Calculated properties

DFT-HSE06 gives Ni incorporated on the La sublattice in hexagonal lanthanum oxide (charge +1, spin 2, about Cs symmetry, nucleus: La with 7 O at 2.32 to 2.68 Å, 5.97 Å from the atom with the most spin) (remark: hardly checked against measurements for such a metal; a lower, rearranged state exists; the isotropic part lacks core polarization) a principal ¹³⁹La hyperfine value (smallest in size) of -6.96 MHz, a principal ¹³⁹La hyperfine value (middle in size) of -6.96 MHz and a principal ¹³⁹La hyperfine value (largest in size) of 14.0 MHz.